Calculated properties

* BN (space group F-43m), Cr on B's site, charge 0, spin 3/2, about C2v symmetry, nucleus: B with 4 N at 1.53 to 1.59 Å, 2.55 Å from the atom with the most spin, mean of 4 alike: HSE06 hybrid DFT nuclear quadrupole coupling constant of ¹¹B 0.36 MHz, electric field gradient asymmetry parameter 0.57, Voronoi spin population of the atom 0.010 electrons, s-projected spin magnetization within the atom's PAW sphere 0.002 electrons, Np↑ − Np↓ in the atom's PAW sphere 0.005 electrons